Calculated properties

* monoclinic InGaZnO4 (space group P2/m), Os substituting for Ga, Ga and Zn ordered in rows, charge +2, spin 1/2, about Cs symmetry, nucleus: Zn with 4 O at 1.92 to 2.05 Å, 3.26 Å from the atom with the most spin, mean of 2 alike: DD-PBE0 on HSE06 geometries zinc-67 nuclear quadrupole coupling constant (NQCC) 13.7 MHz, ∫(ρ↑ − ρ↓) dV over the atom's Voronoi cell 0.004 electrons
* cyclo[C(CHCH3)CHCHCHCH] adsorbed on Ir(111) precovered with 5.8 O per nm², slab cell with a surface area of 1.03 nm²: rev-vdW-DF2 (remark: this method missed its lab check on clean surfaces) energy of adsorption (negative = exothermic) -3.17 eV, shift in adsorption energy vs. the clean surface (positive if weaker) 0.51 eV
* HF2⁻-mediated Si–N bond breaking in the Si(NHSiH3)2(NH2)-NH2 cluster model of silicon nitride in water, microsolvated by 3 extra waters, 1 mol/L etchant, associative route: ωB97M-V/SMD//B3LYP-D4 (remark: this method missed its lab check) ΔGRC relative to isolated reactants (T = 25 °C) 21.8 kJ/mol, G(TS1) − G(separated reactants) for Si–F formation at 25 °C 32.6 kJ/mol, ΔG(INT1, adduct) at 25 °C relative to separated reactants -23.8 kJ/mol, ΔG(separated reactants → adduct Int2) at 25 °C -24.2 kJ/mol, free energy of the second transition state (Si–N bond breaking) relative to the isolated reactants at 25 °C -12.2 kJ/mol, ΔG of the product complex vs. separated reactants (25 °C) -55.0 kJ/mol
* InMe3 adsorbed on 4H-SiC(0001), with one H on each top Si atom, non-dissociative adsorption, θ = 1.02 nm⁻²: ωB97M-V//r2SCAN+rVV10 (remark: not checked against measurements) adsorption energy, defined as E(adsorbate/surface) − E(surface) − E(free adsorbate) -0.48 eV
* H2O adsorbed on chlorinated α-Al2O3(0001), with 5.1 terminal Cl and 5.1 bridging OH per nm², non-dissociative adsorption, θ = 0.73 nm⁻²: HSE06-D3//r2SCAN+rVV10 (remark: not checked against measurements) adsorption energy, defined as E(adsorbate/surface) − E(surface) − E(free adsorbate) -0.75 eV
* gaseous La(diglyme)(hfac)3, from the crystal with space group P21/c, 4 formula units per primitive cell, hypothetical packing copied from the Pr analogue, an ordered model of a disordered crystal: rev-vdW-DF2 total dipole moment μ_tot 8.83 D, mean distance between bonded lanthanum and oxygen atoms 2.548 Å
* amorphous SiO2 with 4.1 OH/nm², reaction C6H15OSi* + H* → C6H16OSi at a full inhibitor layer of butyl(dimethylamino)dimethylsilane (bound by SiMe2(nBu)(NMe2) + H* → SiC6H15* + C2H7N; 2.1 per nm²), in-plane cell area 1.45 nm²: transition-state theory on r2SCAN+rVV10 (remark: this method missed its lab check on layers' densities and losses; a higher saddle may lie on the way; an unconfirmed saddle; one patch of a glass that a learned potential made; the saddle covers only part of the step; the slab has a lower form; with estimated vibrations) Arrhenius Ea of the forward reaction at 250 °C 2.08 eV, log10 A_fwd (pre-exponential in s⁻¹, T = 250 °C) 13.5, log10 of the first-order rate constant of the forward reaction in s⁻¹ at 250 °C -6.6, log10 of the reverse rate constant in s⁻¹ at 250 °C 11.0
* reaction cod* + O* → cyclo[CH2CH2CHCHCH2CHCHCH]* + OH* on Cu(111), cod: 1,5-cyclooctadiene: rev-vdW-DF2 (remark: not checked against measurements) reaction energy for separately adsorbed reactants and products -0.15 eV
* H transfer to the surface, BHOC(CH3)(CHC(CH3)(O))* → BOC(CH3)(CHC(CH3)(O))* + H*, on Rh(111): optB88-vdW//rev-vdW-DF2 (remark: the same calculation in rev-vdW-DF2 missed its lab check) Ea from the adsorbed reactant 0.01 eV
* [WO2F2(OH)2]2− in water, singlet with a distorted octahedral ligand arrangement: ωB97M-V/SMD//B3LYP-D4 with no outer waters highest occupied molecular orbital (HOMO) energy -9.958 eV, lowest unoccupied MO energy (orbital may be spatially diffuse) 1.084 eV, gas-to-solution transfer energy (continuum solvent model) -892.2 kJ/mol, μ (center-of-mass origin) 1.42 D
* CH3CCHC(CH3)O* on Al/Ir-terminated IrAl(110): rev-vdW-DF2 (remark: this method missed its lab check) formation energy taking CH4(g), H2O(g) and H2(g) as reference states 3.98 eV
* bismuth atom replacing tellurium in a free-standing 2H-MoTe2 monolayer: r2SCAN+rVV10 (remark: such values missed their lab check) charge-state transition level (+1/0) referenced to the VBM -0.16 eV, donor ionization energy (+1/0) 1.33 eV, ε(+1/0) − E_vac -5.23 eV, acceptor ionization energy (0/-1) 0.44 eV, charge-state transition level (0/-1) under the CBM 0.73 eV, ε(0/-1) − E_vac -4.63 eV
* O at an interstitial site in amorphous In-Ga-Zn oxide (In:Ga:Zn = 2:1:1 at. ratio), at a site where it rests at charge 0 as a peroxide ion, with O bonded to Zn at 2.09 Å, Zn at 2.13 Å, In at 2.36 Å, and O bonded to Ga at 1.95 Å, Zn at 2.08 Å, In at 2.36 Å: r²SCAN (remark: a learned potential made the glass; not checked against measurements, and a related check on crystals missed; a single hole may be bound too weakly; one site in one model; includes a lasting rearrangement of the glass) effective correlation energy U_eff -0.33 eV
* free pair of neutral hydrogen and chromium atoms, lowest-lying state found, rV(r)/(Z_1Z_2) in atomic units: scalar-relativistic r2SCAN (remark: not checked against measurements) screening function at an interatomic distance of 0.05 Å 0.704, screening function at an interatomic distance of 0.07 Å 0.627, screening function at an interatomic distance of 0.1 Å 0.532, screening function at an interatomic distance of 0.125 Å 0.471, screening function at an interatomic distance of 0.15 Å 0.422, screening function at an interatomic distance of 0.2 Å 0.344
* single Mg atom on freestanding 1H-NbS2 monolayer with an S divacancy formed by removing the top and bottom S atoms of one column: r2SCAN+rVV10 on rev-vdW-DF2 geometries (remark: this method missed its lab check; noisy, as this method makes the sheet falsely magnetic) binding energy at the global-minimum site with respect to the free atom, positive if bound 2.92 eV, transition-state energy relative to the isolated atom, for passage through the sheet -0.85 eV, energy relative to an adatom on the pristine sheet at its deepest site 0.12 eV, ΔETS for passing through the sheet (ref. adatom on pristine sheet) 2.19 eV
* gaseous TiCl3(NH3)⁻, triplet, anion of: amminetrichlorotitanium: B2GP-PLYP-D3(BJ)//ωB97X-D3(BJ) (remark: the singlet is spin-contaminated, so the true gap is probably about twice this) S–T gap E_singlet − E_triplet (without ZPVE) 0.45 eV